Crystal & Space group & Method & V/N [A^3/atom] \\
\hline
ScRhGe & P-62m, hexagonal & HISS & 16.2 \\